First-principles data

With TASK, we obtain for Li2MnSnSe4 (space group I-4) (-3% biaxial strain in the (001) plane) a net moment of 0.00 μB per atom.

With DFT (r2SCAN), we obtain for VSe (space group P63/mmc) (-2.4% biaxial strain in the (0001) plane, other dimensions held) (remark: not the ground state) a net moment of 1.49 μB per atom.

With optB88-vdW, we obtain for CuNiO2 (space group Pmmm) a net moment of 0.00 μB per atom.

Calculations on FeIr3 (space group P4/mmm) (+0.75% biaxial strain in the (001) plane) with BEEF-vdW yield a net moment of 0.00 μB per atom.